DFT results

Calculations on Zr3Mo2TeS9 [P312] with r2SCAN+rVV10 yield a mean atomic volume of 22.3 Å^3/atom. With r2SCAN meta-GGA, we obtain for SrPdH2F [P4/mmm] a D_calc of 5.46 g cm⁻³, a signed distance to the hull of all other phases (positive above) of 248 meV/atom, an atomization energy per atom of 3.63 eV atom⁻¹ and a Fermi-level density of states of 0.09 per eV per atom. Calculations on calcium rhodium germanide (Ca3Rh2Ge3) [Cmcm] with DFT (PBEsol) yield a D_calc of 5.58 g cm⁻³ and a Fermi-level density of states of 0.47 per eV per atom. With r2SCAN+rVV10, we obtain for Lu2GeC [P63/mmc] (wavelength: 450, thickness: 10) a C* of 1, a solar absorptance of a flat surface of 47 %, a visible light transmittance of a film 10 nm thick of 32 %, a width of the spectral range with hyperbolic behavior of 0.78 eV and a polarization contrast in reflectance at 450 nm of 5 points. With r2SCAN+rVV10, we obtain for Tl2SeO3 [C2] a D_calc of 7.44 g cm⁻³ and an atomization energy per atom of 3.58 eV atom⁻¹. Calculations on calcium platinum silicide (CaPt2Si) [P6222] with r2SCAN meta-GGA yield a solar absorptance of a flat surface of 48 %, a negative of the ratio of the real to the imaginary part of the permittivity at 800 nm of 0.16, a R at 800 nm of 55 %, a visible light transmittance of a film 10 nm thick of 35 % and a polarization contrast in reflectance at 800 nm of 2 points. With r2SCAN meta-GGA, we obtain for intermetallic Ra2AgAu [Amm2] a D_calc of 8.35 g cm⁻³, a signed distance to the hull of all other phases (positive above) of 8 meV/atom, an atomization energy per atom of 2.76 eV atom⁻¹ and a Fermi-level density of states of 0.64 per eV per atom. Calculations on monoclinic NaN3 with r2SCAN meta-GGA yield an enthalpy of formation of -0.13 eV atom⁻¹. Experimentally, NaN3 (R-3m) has a formation enthalpy of 21.71 kJ/mol (298 K). With r2SCAN+rVV10, we obtain for SrZn2Ge2 [I4/mmm] a mean atomic volume of 20.0 Å^3/atom. With r2SCAN meta-GGA, we obtain for ScGeAsS2 [Pmn21] a D_calc of 3.82 g cm⁻³, a signed distance to the hull of all other phases (positive above) of 39 meV/atom and an atomization energy per atom of 4.49 eV atom⁻¹. Calculations on Y2AsTe [P63/mmc] with r2SCAN meta-GGA yield a mean atomic volume of 27.0 Å^3/atom. With r2SCAN meta-GGA, we obtain for gallium aluminum oxide (Ga4Al2O9) [C2/m] a conduction-band density of states effective mass of 0.34 m_e, an electron effective mass in the lightest direction of 0.32 m_e, an electron effective mass in the heaviest direction of 0.38 m_e, a CB to CB+1 separation ΔE at the CBM k-point of 1.32 eV, a hole density-of-states effective mass of 5.81 m_e and a hole effective mass in the lightest direction of 3.22 m_e.